First-principles data

Ba$_{5}$Pt$_{2}$In in Fmmm, Cd$_\text{In}$, site fraction 1/4
functional: rMS-RPBEl
density of electronic states g(E) within roughly 0.4 eV on either side of the Fermi level: 0.776 states/eV per atom

Hg$_{2}$Ge$_{2}$P$_{3}$As in C2, Se$_\text{P}$ (site 2 of 2), site fraction 1/12
functional: HSE06 hybrid DFT
calculated widest band gap in the vicinity of the Fermi level: 0.311 eV
calculated E$_{gap}$ (HOMO-LUMO): 0.000 eV

Sc4Se3STe2 in Cm
functional: DFT-LDA
remark: doubtful: the gap is so narrow that the bands may be inverted
m$_{h}$* (harmonic average over directions): 0.409 m0

Y$_{5}$ZrN$_{6}$ in C2/m, B$_\text{N}$ (site 1 of 2), site fraction 1/18
functional: DFT-LDA
density of electronic states g(E) within roughly 0.4 eV on either side of the Fermi level: 0.149 states/eV per atom

Be2Zn3SSe4 in I-4m2
functional: r2SCAN+rVV10
m$_{e}$*: 0.21 m0

CuV$_{2}$O$_{6}$ in P$\bar{1}$
functional: HSE06 hybrid DFT
calculated band gap E$_{g}$: 3.30 eV

Y$_{2}$PdGa$_{7}$ in P4mm, Ga$_\text{i}^{0}$, 30 atoms per supercell, pure elements as reference
functional: r2SCAN meta-GGA
formation energy E$_{f}$: 2.48 eV

GdCuIn in P$\bar{6}$2m, (10$\bar{1}$0) surface plane, t$_{film}$ = 6.4 Å
functional: r2SCAN meta-GGA
total magnetic moment per atom: 2.67 μB/atom

Ti$_{4}$TlIn$_{3}$Sn$_{4}$ in Cm
functional: PET-OMat-S (machine-learned potential)
Debye temperature from elastic constants: 259.4 K

TiTaIr2 in P4/mmm, Mo substituting for Ta, 1 in 8
functional: r2SCAN+D3(BJ)
density of electronic states g(E) within roughly 0.4 eV on either side of the Fermi level: 0.579 states/eV per atom

CsTlCu2Cl4 in I222
functional: DFT (PBEsol)
calculated minimum direct band gap: 2.928 eV

TaMo3Ge4Si4 in Pm
functional: DFT (PBEsol)
incompressibility: 185 GPa